Simulation summary

compound & case & method & remark & bond dissociation energy at 0 K [eV] \\
\hline
gas-phase dissociation CoCp(CO)(SMe2) → Co(CO)(SMe2) + Cp & - & r²SCAN-D4//ωB97X-D3(BJ) & not checked against measurements; the double hybrid and the other functionals disagree; a ground state's spin is unsure & 3.38 \\
the gas-phase dissociation Fe(CO)4(PF3) → Fe(CO)4 + PF3 & - & PBE0-D3(BJ)//ωB97X-D3(BJ) & not checked against measurements; the double hybrid and the other functionals disagree; a ground state's spin is unsure & 1.55 \\
the gas-phase dissociation Fe(iPr-amd)2 → Fe(iPr-amd) + iPr-amd & iPr-amd: N,N'-diisopropylacetamidinato & r²SCAN-D4//ωB97X-D3(BJ) & not checked against measurements; a ground state's spin is unsure & 4.15 \\
the gas-phase dissociation TeMe(OSiMe3) → Te(OSiMe3) + CH3 & - & ωB97M-V//ωB97X-D3(BJ) & not checked against measurements & 2.22 \\